| compound | case | functional | remark | Bader charge of the reacting C atom at the transition state [e] | Bader charge of the reacting Si atom at the transition state [e] | Bader charge of the reacting O atom at the transition state [e] | Bader charge of the reacting H atom at the transition state [e] |
|---|---|---|---|---|---|---|---|
| 4H-SiC(0001), with one H on each top Si atom | etch step (*C)3Si(OH) + H2O(g) → (*C)2Si(OH)2 + *CH (H2O breaking the Si-C back bond), 0.98 nm² cell | r²SCAN+rVV10 | on the hexagonally stacked one of this polytype's two terraces; charges from the smooth valence density | -2.57 | 2.88 | -1.39 | 0.50 |